1. InGaZnO4 in the amorphous phase, O atom (bonded to 2 In and 1 Ga; 3.62 Å from the defect) at interstitial H (charge +1; as a hydroxyl; nearest metals Zn at 2.4 Å, Zn at 2.5 Å, Zn at 2.6 Å, In at 2.7 Å and Zn at 2.9 Å): HSE06 on r²SCAN geometries (remark: such values missed their lab check; a learned potential made the glass; includes a lasting rearrangement of the glass) ¹⁷O quadrupolar coupling constant C_Q -4.87 MHz